Computed values

Task: estimate the rev-vdW-DF2 result for In2NaSbTe2 in I-4m2 (remark: doubtful: the gap is so narrow that the bands may be crossed or inverted).
Answer: calculated Eg (direct) 0.024 eV

Task: estimate the DFT-HSE06 result for SrHfF6 in Fm-3m (started as R-3).
Answer: calculated Eg (direct) 9.282 eV and relative energy vs. the Fm-3m polymorph 0.00 meV per atom

Task: estimate the DFT-HSE06 result for Be2Cd3S3Se2 in R3m.
Answer: calculated Eg (direct) 1.685 eV

Task: estimate the optB88-vdW result for CsNaMgSe2 in I-4m2.
Answer: calculated Eg (direct) 2.286 eV